Within r²SCAN, BeLi2SiO4 (space group Pc, no. 7) is found to have a net magnetic moment of 0.0 μB/atom.

Cu2O, doped with 10^19.6 cm⁻³ K, grown at 600 °C with anion share 0.65 was studied in VASP (PBEsol with hybrid band edges), where its acceptor level equals 0.145 eV.

Pt5AuSn2 (space group I4mm) was studied in r²SCAN, where its density equals 17.58 g/cm³, its energy above competing phases equals 85 meV/atom, its cohesive energy equals 5.08 eV/atom and its states at Fermi level equals 0.37 per eV per atom.

Pd2ScNa(111) (space group Fm-3m, no. 225) was studied in PBE, where its work function equals 2.9 eV.

Within r2SCAN+rVV10, CsRu2As2 (space group I4/mmm) is found to have a volume of 24 Å³/atom.

Ni2TbAs2 (space group Pnma, no. 62) (without spin polarization) was studied in r²SCAN, where its formation energy equals -0.9 eV/atom.

Within r²SCAN, Mg2Ni5CuB (space group I4mm) is found to have a volume of 11 Å³/atom.

Within r²SCAN, the (100) surface of CaAuPb (space group Pnma) is found to have a surface energy of 0.7 J/m2.

Within r2SCAN+rVV10, the (0001) surface of ZnSe (space group P-3m1) is found to have a surface energy of 0.1 J/m2. In the lab, ZnSe (F-43m) shows a surface energy of 0.6 J/m² ((110) face, fracture energy, fracture experiments).

Within r²SCAN, AlHgF5 (space group C2/c, no. 15) is found to have a volume of 13 Å³/atom.

PdTbSb2(001) (space group P4/nmm, no. 129) was studied in RPBE, where its barrier to splitting adsorbed N2 in RPBE equals 2.72 eV, its barrier to splitting gaseous N2 in RPBE equals 2.48 eV, its energy of N2's fragments side by side in RPBE equals 1.71 eV, its transition-state energy for splitting N2 in RPBE equals 2.48 eV and its adsorption energy of whole N2 in RPBE equals -0.24 eV.

Al3Ti10Ge3 (space group P-62m, no. 189) was studied in r²SCAN, where its calculated band gap equals 0.0 eV.

Br/Si3/H at 1.5% tensile strain and an electron density of 1.6×10¹³ cm⁻² was studied in VASP (PBE, rigid bands), where its Stark shift of the gap equals 36 meV and its capacitance-equivalent thickness equals 1.47 nm.

Interstitial helium in Zr5Ge2Si (space group Cmcm, no. 63) was studied in r²SCAN, where its binding energy of one added He atom equals -2.01 eV, its volume that one added He atom takes up equals 4.6 Å³ and its change of the cell's net moment with one He atom added equals 0.00 μB.

Within r2SCAN+rVV10, Hf2Ge3Te (space group Cmcm, no. 63) is found to have a net magnetic moment of 0.0 μB/atom.

Ga2ZnO4 spinel was studied in G₀W₀@r2SCAN, where its calculated excess of the least direct gap over the band gap by G0W0, before the exciton equals 0.25 eV.

CN|Si2Ge2Si2|H at −3% strain with 7×10¹² electrons per cm² was studied in our DFT code (LDA, charged gate), where its Stark shift of the gap equals -55 meV, its gate voltage equals -3.15 V and its capacitance-equivalent thickness equals 1.82 nm.

Within r²SCAN, Y2SbTe (space group P4/mmm, no. 123) is found to have a density of 6.00 g/cm³, an energy above competing phases of 7 meV/atom, a cohesive energy of 4.77 eV/atom and a states at Fermi level of 0.36 per eV per atom.

Within our DFT code (LDA), the 1:1:1 F/I/OLi-terminated Ge(111) surface (ε = −2%) (remark: counted from the hydrogen-terminated face) is found to have an added surface stress of -0.434 N/m.

Lu3CaO2N2 (space group P4/mmm, no. 123) was studied in PBE, where its net magnetic moment equals 0.0 μB/atom.

GaAs (dopant: Ge, doping level: 1×10¹⁴/cm³, strain: +0.3%) was studied in VASP (r2SCAN) (remark: the next with an even envelope), where its splitting to the next level equals 12.3 meV.

Within HSE06+D3, GaTlSe2 (space group I-4m2, no. 119) is found to have a net magnetic moment of 0.0 μB/atom.

Within r2SCAN+rVV10, InTl2KCl4 (space group I4/mmm, no. 139) is found to have a density of 5.44 g/cm³, an energy above competing phases of 40 meV/atom and a cohesive energy of 3.10 eV/atom.

IrThCa (space group Cmcm, no. 63) was studied in r2SCAN+rVV10, where its formation energy equals -0.7 eV/atom.